HSE06 ΔSCF predicts that a Zr atom (bonded to 1 H at 2.00 Å and 6 O at 2.05 to 2.21 Å; bonded to the added H; 1.6 Å into the orthorhombic Hf0.5Zr0.5O2 from the interface) at an O vacancy with added H (charge +1; 0.8 Å into the orthorhombic Hf0.5Zr0.5O2 from the interface) in a stack of o-Hf0.5Zr0.5O2(100) on a-SiO2 (remark: atoms' shifts narrowly missed their lab check; one small model of the interface; the alloy is an ordered stand-in) has a core-level Zr 3d binding-energy shift (relative to the mean line inside the orthorhombic Hf0.5Zr0.5O2 without the defect) of 0.21 eV. r2SCAN ΔSCF predicts that the titanium-oxygen pair (Ti_Zr–O_i) in baddeleyite (zirconium dioxide) (charge 0, atom: Zr with 8 O at 2.08 to 2.29 Å, 2.2 Å from the defect) (remark: such values missed their lab check, which had only other elements) has a core-level Zr 3d binding-energy shift (relative to the perfect crystal) of 0.14 eV, an initial-state part of the Zr 3d shift (relative to the perfect crystal) of 0.21 eV and a final-state (screening) part of the Zr 3d shift (relative to the perfect crystal) of -0.07 eV. PBEsol ΔSCF on HSE06 geometries gives a Zr atom (bonded to 5 O at 2.09 to 2.22 Å and 1 Al at 3.03 Å; 2.0 Å from the defect's centre; 0.9 Å into the amorphous ZrO2 from the interface) at an O vacancy (charge -1; spin moment 1 μB; 0.1 Å into the amorphous Al2O3 from the interface) in a stack of non-crystalline ZrO2 layer over a non-crystalline Al2O3 underlayer (remark: atoms' shifts narrowly missed their lab check; one small model of the interface; the mean of any spin-split line) a core-level Zr 3d binding-energy shift (relative to the same atom without the defect) of -1.46 eV. HSE06 ΔSCF gives a Zr atom (bonded to 6 O at 1.96 to 2.35 Å; 2.0 Å from the defect's centre; 0.3 Å into the amorphous SiO2 from the SiO2/Hf0.5Zr0.5O2 interface nearest the channel's lower face) at an O vacancy (charge 0; 0.1 Å into the amorphous SiO2 from the SiO2/Hf0.5Zr0.5O2 interface nearest the channel's lower face) in a stack of Hf0.5Zr0.5O2-on-SiO2 dielectric stack on the (001) surface of silicon (remark: atoms' shifts narrowly missed their lab check; one small model of the interface; without the defect, a final state kept from drawing electrons into an empty level; a final state kept from drawing electrons into an empty level) a core-level Zr 3d binding-energy shift (relative to the same atom without the defect) of -1.16 eV.